Simulation summary

HSE06 hybrid DFT gives a neutral Co vacancy in CdCoC2O6 (space group R-3) (40-atom cell) (remark: doubtful) a calculated widest gap near the Fermi level of 1.700 eV.
r2SCAN meta-GGA predicts that the barium nickel phosphide Ba2NiP (space group R3m) has a density of states within about 0.4 eV of the Fermi level of 0.602 states/eV per atom.
DFT-LDA gives the (110) surface of WSnS3Se (space group Imm2) (5.1 Å film) (remark: doubtful) a density of states within about 0.2 eV of the Fermi level of 0.391 states/eV per atom.
r2SCAN+D3(BJ) gives an atomically thin sheet of ordered GaSe0.5S0.5 (space group Imm2) (2 monolayers) a hole mass (harmonic mean over directions) of 3.537 m_e.
HSE06 hybrid DFT predicts that a neutral Zn vacancy (V_Zn) (5-fold site) in Ca-Cu-Zn-Al compound Ca2Cu4Zn3Al (space group P-4m2) (30 atoms per supercell) has a density of states within about 0.4 eV of the Fermi level of 0.351 states/eV per atom.
PET-OMat-S+D3(BJ) (machine-learned potential) gives neutral interstitial Ag (Ag_i) in cesium scandium silver fluoride Cs2ScAgF6 (space group Fm-3m) (40-site supercell, all Δμ = 0 relative to the elemental phases) a formation energy of 3.5 eV.
r2SCAN meta-GGA predicts that ordered CoSbTe0.25S0.75 (space group P1) has a volume of 18 Å³ per atom.
GGA-PBEsol predicts that the rhodium sulfide Rh3S8 (space group R-3) has a density of states within about 0.4 eV of the Fermi level of 0.359 states/eV per atom.
HSE06 hybrid DFT gives an atomically thin sheet of manganese rhodium chloride MnRhCl6 (space group C2) (2 monolayers) an ionization energy of 7.7 eV.
SevenNet-0 (machine-learned potential) gives ordered YCd0.5Mg0.25Zn0.25AsO (space group I-42m) a shear modulus (Hill average) of 23.31 GPa, a Young's modulus (Hill average) of 62.67 GPa, a highest zone-centre vibration of the computed cell of 472.9 cm⁻¹, an energy of mixing from Y2CdZnAs2O2 and Y2CdMgAs2O2 in the P-4m2 structure of -0.899 meV/atom, a Poisson's ratio (Hill average) of 0.344 and a longitudinal speed of sound in a polycrystal of 4.160 km/s.
HSE06 hybrid DFT predicts that the (010) facet of Ca-Cu-In compound CaCuIn2 (space group Cmcm) (slab thickness = 5.3 Å) (remark: doubtful) has a work function of 3.2 eV.
PET-OMat-S (machine-learned potential) predicts that Sr4Mg2Bi3P (space group Cm) has a bulk modulus of 31 GPa.
GGA-PBEsol gives the (010) surface of La3Au2As4 (space group C2/m) (8.4 Å film) a work function of 3.9 eV.
r2SCAN+SOC gives a neutral Te vacancy (site 5 of 8) in MgCd5Hg2Te8 (space group Pm) (32-atom cell, from the pure elements) (remark: doubtful: it includes the strain energy of another functional's geometry) a formation energy of 0.3 eV.
GGA-PBEsol predicts that Pt substituting for Cu in stannite Cu2HgSiTe4 (space group I-42m) (1 in 8) has a substitution energy of 0.6 eV.
DFT-LDA predicts that CrGeO4 (space group I41md) has a formation energy of -2.1 eV per atom.